First-principles data

Q: What does OFR2 give for W2Nb5 (R-3m) (on the lattice of V5W2)?
A: The electronic DOS in a window of about ±0.2 eV centered on the Fermi energy is 0.690 states/eV per atom.

Q: What does LDA (VWN) give for CrMn2Co (Fm-3m) (remark: doubtful)?
A: The electronic DOS in a window of about ±0.2 eV centered on the Fermi energy is 0.420 states/eV per atom, the average band velocity magnitude at EF is 2.924 10⁵ m/s, the spin polarization P close to the Fermi level is 39.34 % and the largest single-site spin moment (m_max) is 2.721 μ_B.

Task: estimate the r2SCAN result for RuIr (P-3m1) (remark: doubtful: the average over energy may be far from the value at the Fermi level itself, and can even change the other way).
Answer: electronic DOS in a window of about ±0.2 eV centered on the Fermi energy 0.846 states/eV per atom

Task: estimate the r2SCAN result for AuMo2 (I4/mmm).
Answer: electronic DOS in a window of about ±0.2 eV centered on the Fermi energy 0.691 states/eV per atom and average band velocity magnitude at EF 5.504 10⁵ m/s